Computed values

Compound; Space group; Functional; Electronic density of states at the Fermi level N(EF) [per eV per atom]
Fe3Mo5N8; C2/m; r2SCAN; 0.20